DFT results

Compound	Symmetry	Theory	net spin moment [μB per atom]
MnPtAlSn	F-43m	PBEsol	0.95